Computed values

r2SCAN gives interstitial F at the asymmetric 70° grain boundary (10 -6 -4 1)/(8 -6 -2 -9) in hcp Ru (site ranked 26 of 79 from the most stable by a learned potential, 0.99 solute atoms per nm²) (remark: not checked against measurements; it moved off that site as it relaxed) an energy of segregation from the most favorable bulk Ru site (negative for exothermic segregation) of -2.21 eV.